Computed values

1. Cs3KPd2H4 (space group Amm2): PET-MAD-S 1.6+D3(BJ) (machine-learned potential) lowest Γ-point phonon frequency excluding acoustic modes (imaginary reported as negative) 30.46 cm-1